PET-OMAD-S (machine-learned potential) predicts that a (010)-oriented ordered In0.5Ga0.5As0.75Sb0.25 surface (space group Cm, No. 8) (10.6 Å film) has a surface energy σ of 0.48 J m⁻².